Formula & Symmetry & System & Functional & Remark & Result \\
\hline
NiRuAl2 & P4/mmm & - & PBEsol & - & bulk modulus 192 GPa \\
WCu2Pt & P4/mmm & - & PET-OMat-S (machine-learned potential) & - & energy of formation 0.32 eV/atom \\
cristobalite-type boron arsenate & I-4 & pressure: 5 GPa & PBEsol & doubtful & hole mass (harmonic mean over directions) 2.936 m_e \\
rock salt cesium hydride & - & - & PBE & - & shear modulus (Hill average) 6.83 GPa; Young's modulus (Hill average) 16.39 GPa; elastic constant C11 20.87 GPa; elastic constant C12 3.17 GPa; elastic constant C44 5.74 GPa \\